formula & symmetry & system & observed & theory & remark & result \\
\hline
MnCo$_2$Al$_4$ & R$\bar{3}$m, No. 166 & - & - & r2SCAN & - & atomic volume 13.2 Å³/atom \\
Zr$_6$ZnBi$_2$ & P$\bar{6}$2m, No. 189 & - & - & the RPA on the bulk modulus (on r2SCAN's orbitals) & - & RPA bulk modulus 110.5 GPa \\
Sc$_4$SbS$_3$ & Cmmm, No. 65 & - & - & r2SCAN & - & atomic volume 19.6 Å³/atom \\
Ti5Te4 & I4/m & - & - & r2SCAN & - & maximum local moment m$_{max}$ 1.19 μ_B; magnetisation μ$_{0M}$ 0.00 T; unsigned degree of spin polarisation at E$_F$ 0.00 %; energy change from FM to the most stable non-FM ordering -52 meV per magnetic atom \\
orthorhombic Fe3B & Pnma & (201) surface & - & r2SCAN & - & γ$_{surf}$ 2.69 J/m^2 \\
AgBiBr4 & P2/m & - & - & r2SCAN+rVV10 & - & density 5.67 g cm⁻³; decomposition energy (negative if stable) 16 meV per atom; energy of cohesion 2.61 eV/atom \\
Sc$_4$SbTe$_4$ & I4/m, No. 87 & - & - & derived from VASP (r2SCAN) and from the RPA on formation and cohesion (on r2SCAN's orbitals) & - & shift in formation energy E$_f$ on going from DFT to RPA 0.053 eV/atom \\
CeCuIn & P-62m & - & - & r2SCAN & the magnetic order is undecided & magnetic moment 0.43 μB per atom \\
CuMn$_5$Te$_8$ & F$\bar{4}$3m, No. 216 & - & - & r2SCAN+rVV10 & - & density 6.04 g cm⁻³; decomposition energy (negative if stable) 26 meV per atom; energy of cohesion 3.36 eV/atom; DOS at E$_F$ 0.36 per eV per atom \\
Gd$_3$(BO$_3$)S$_3$ & P$\bar{1}$, No. 2 & - & - & r2SCAN & - & density 6.14 g cm⁻³; decomposition energy (negative if stable) 0 meV per atom; energy of cohesion 6.40 eV/atom \\
Zn$_5$Se$_4$S & I$\bar{4}$, No. 82 & - & - & r2SCAN+rVV10 & - & shear modulus μ 31 GPa; elastic modulus 81 GPa \\
InP3O9 & Cc & - & - & r2SCAN+rVV10 & - & formation energy per atom -2.30 eV/atom \\
BaGa2Te2Se2 & Cccm & - & - & r2SCAN+rVV10 & - & formation energy per atom -1.08 eV/atom \\
Sr$_3$NiNb$_2$O$_9$ & P$\bar{3}$m1, No. 164 & - & - & PBEsol+DMFT at 600 K & - & magnetic-ion contribution to the states at the poorer edge of the DMFT gap (0 if there is no gap or a wide band sets it) 1 % \\
hollandite TiO$_2$ & I4/m, No. 87 & non-spin-polarized & TiO2 (phase not stated): formation enthalpy -944.7 kJ/mol (298 K) & r2SCAN+U & - & formation energy per atom -3.24 eV/atom \\
CaZnSn & P6$_3$/mmc, No. 194 & - & - & r2SCAN & - & bulk modulus B$_0$ 47 GPa \\